Computed values

- AlN(101̄0) (clean surface), Al atom (bonded to 3 Cl, and to 2 N and Al of the surface) of intact adsorbed AlCl3, coverage 1.08 per nm²: r²SCAN+rVV10 (remark: at best metastable, as a reacted form is lower) min. Al-Cl bond distance 2.21 Å, longest Al–Cl bond 2.41 Å, shortest Al–N bond length to the surface 1.98 Å, longest Al–N bond length to the surface 1.99 Å, length of the Al–Al bond to the surface 2.44 Å, perpendicular height above the outermost heavy atom of the adsorbate-free substrate 1.3 Å
- TiN(100) (clean surface), Al atom (bonded to 3 Cl, and to N of the surface) of intact adsorbed AlCl3, coverage 0.86 per nm²: r²SCAN+rVV10 min. Al-Cl bond distance 2.15 Å, longest Al–Cl bond 2.17 Å, bond length between adsorbate Al and surface N 1.86 Å, perpendicular height above the outermost heavy atom of the adsorbate-free substrate 2.0 Å
- Cu(111) (clean surface), Al atom (bonded to 3 Cl, and to 3 Cu of the surface) of intact adsorbed AlCl3, coverage 1.14 per nm²: r²SCAN+rVV10 min. Al-Cl bond distance 2.11 Å, longest Al–Cl bond 2.20 Å, shortest Al–Cu bond length to the surface 2.46 Å, longest Al–Cu bond length to the surface 2.66 Å, perpendicular height above the outermost heavy atom of the adsorbate-free substrate 2.1 Å
- bare β-Si3N4(0001), Al atom (bonded to 3 Cl, and to N of the surface) of intact adsorbed AlCl3, coverage 0.67 per nm²: r²SCAN+rVV10 (remark: the surface is metastable, as it has a lower form; at best metastable, as a reacted form is lower) min. Al-Cl bond distance 2.07 Å, longest Al–Cl bond 2.36 Å, bond length between adsorbate Al and surface N 1.79 Å, perpendicular height above the outermost heavy atom of the adsorbate-free substrate 1.4 Å